Computed values

Within DFT-PBEsol, FeZn2H6 (Fm-3m) (remark: doubtful) is found to have a directional harmonic mean hole mass ⟨1/mh*⟩⁻¹ of 4.621 m₀. YCuMg5 (P4/mmm) was studied in PET-OMat-S (machine-learned potential), where its volume equals 22.9 A^3/atom. Al3InAs4 (Pmm2) was studied in DFT (r2SCAN), where its wavenumber of the lowest-lying optical phonon at the Brillouin zone centre (negative if imaginary) equals 64.91 cm^-1, its Tr(κL)/3 at 300 K equals 26.30 W/mK and its isotopically pure lattice thermal conductivity κ_pure at 300 K, averaged over x, y and z equals 26.35 W/mK. Mg4CdO5 (I-4m2) was studied in hybrid DFT (HSE06), where its computed Eg^dir equals 3.343 eV. Within DFT (LDA), Cs3PS3 (R3m) (+0.75% uniaxial deformation along [1-100]) is found to have an E(ε) − E(0) of 0.081 meV atom⁻¹ and a tension-positive uniaxial stress of 0.155 GPa. MnHgCd2S4 (R3m) was studied in rev-vdW-DF2 (remark: not the ground state), where its magnetization M equals 0.62 μB per atom. ZrPtAl (P-62m) was studied in HSE12s, where its density of electronic states g(E) within roughly 0.2 eV on either side of the Fermi level equals 0.228 states/eV per atom. Al4S2Te3Se (P1) was studied in DFT (r2SCAN), where its volume equals 28.4 A^3/atom.